K2PaF7 [C2/c, no. 15] by r²SCAN+rVV10 -> formation enthalpy -3.80 eV atom⁻¹
Er2Fe3Al [R-3m] by r²SCAN -> formation enthalpy -0.18 eV atom⁻¹
half-Heusler MgCuBi [F-43m] by PBEsol -> formation enthalpy -0.13 eV atom⁻¹
Zr4CuGe [I422] by r²SCAN -> formation enthalpy -0.44 eV atom⁻¹